First-principles data

Crystal, Symmetry, Theory, Mean first-shell distance at the Na site [angstrom]
Rb5Na3S4, Pm, r2SCAN meta-GGA, 3.528